According to rev-vdW-DF2, SiHCl2 adsorbed on Si-terminated CoSi2(111) precovered with 6.3 CH2CHCH2 per nm² (1.12 nm² cell) (remark: the surface itself rearranges; an adsorbed state may be short-lived; the search may have missed a lower arrangement of the layer) has a max. Cl-Si bond length (adsorbate) of 2.09 Å and a silicon–hydrogen bond length in the adsorbate of 1.51 Å.